Simulation summary

When the (010) surface of Ca2Fe2Ge2N in C2/m (9.8 Å film) is calculated with r2SCAN, the average nearest-neighbor distance is 2.118 Å, the height difference between the highest and lowest nuclei in the film is 8.020 Å and the shortest interatomic distance is 1.678 Å.
We ran HSE06 on the (11-20) face of Al<sub>4</sub>PAsSb<sub>2</sub> in P3m1 (10.3 Å thick) and found that its average nearest-neighbor distance is 2.476 Å, its height difference between the highest and lowest nuclei in the film is 9.253 Å and its shortest interatomic distance is 2.282 Å.
When the (110) face of MnPd<sub>3</sub>Ga<sub>2</sub> in P4/mmm (8.9 Å thick) is calculated with r2SCAN, the average nearest-neighbor distance is 2.595 Å, the height difference between the highest and lowest nuclei in the film is 6.978 Å and the shortest interatomic distance is 2.523 Å.
We ran HSE06 on the (100) face of MgPbS<sub>2</sub> in C2/m (5.6 Å thick) and found that its average nearest-neighbor distance is 2.561 Å, its height difference between the highest and lowest nuclei in the film is 3.030 Å and its shortest interatomic distance is 2.487 Å.
When the (100) surface of Nb2O3 in C2/c (8.2 Å film) is calculated with r2SCAN, the average nearest-neighbor distance is 2.055 Å, the height difference between the highest and lowest nuclei in the film is 7.135 Å and the shortest interatomic distance is 2.018 Å.
When the (100) face of Ti<sub>2</sub>NbC<sub>2</sub>N in I4mm (9.2 Å thick) is calculated with r2SCAN, the average nearest-neighbor distance is 2.081 Å, the height difference between the highest and lowest nuclei in the film is 7.697 Å and the shortest interatomic distance is 1.999 Å.
We ran PBEsol on the (110) face of Fe<sub>4</sub>CoPd<sub>2</sub>Ni in P4mm (5.6 Å thick) and found that its average nearest-neighbor distance is 2.448 Å, its height difference between the highest and lowest nuclei in the film is 4.071 Å and its shortest interatomic distance is 2.303 Å.
When the (11-20) face of IrCo<sub>2</sub> in P-6m2 (7.8 Å thick) is calculated with PBEsol (remark: not the ground state), the average nearest-neighbor distance is 2.425 Å, the height difference between the highest and lowest nuclei in the film is 6.525 Å and the shortest interatomic distance is 2.340 Å.
We ran HSE06 on the (110) face of RbKMnF<sub>6</sub> in F-43m (5.9 Å thick) and found that its average nearest-neighbor distance is 2.020 Å, its height difference between the highest and lowest nuclei in the film is 5.127 Å and its shortest interatomic distance is 1.788 Å.
We ran r2SCAN on the (110) face of HfTiMoCu in P4mm (4.6 Å thick) and found that its average nearest-neighbor distance is 2.528 Å, its height difference between the highest and lowest nuclei in the film is 2.352 Å and its shortest interatomic distance is 2.457 Å.
We ran r2SCAN on the (10-10) face of Nb<sub>6</sub>CN<sub>2</sub> in P-31m (18.4 Å thick) and found that its average nearest-neighbor distance is 2.136 Å, its height difference between the highest and lowest nuclei in the film is 16.94 Å and its shortest interatomic distance is 2.000 Å.
We ran HSE06 on the (001) surface of Tl2ZnF4 in I4/mmm (13.8 Å film) and found that its average nearest-neighbor distance is 2.281 Å, its height difference between the highest and lowest nuclei in the film is 11.31 Å and its shortest interatomic distance is 1.977 Å.
We ran PBEsol on the (100) surface of CrP in I41md (7.5 Å film) (remark: doubtful) and found that its average nearest-neighbor distance is 2.285 Å, its height difference between the highest and lowest nuclei in the film is 6.342 Å and its shortest interatomic distance is 2.250 Å.
When the (11-20) face of Ga<sub>3</sub>AlP<sub>2</sub>Sb<sub>2</sub> in P3m1 (8.2 Å thick) is calculated with r2SCAN, the average nearest-neighbor distance is 2.409 Å, the height difference between the highest and lowest nuclei in the film is 7.207 Å and the shortest interatomic distance is 2.302 Å.
We ran r2SCAN on the (110) face of ScPt<sub>2</sub>In in P4/mmm (7.3 Å thick) and found that its average nearest-neighbor distance is 2.767 Å, its height difference between the highest and lowest nuclei in the film is 5.335 Å and its shortest interatomic distance is 2.718 Å.
We ran r2SCAN on the (100) face of ScSbTe in Pnma (15.0 Å thick) and found that its average nearest-neighbor distance is 2.993 Å, its height difference between the highest and lowest nuclei in the film is 13.95 Å and its shortest interatomic distance is 2.881 Å.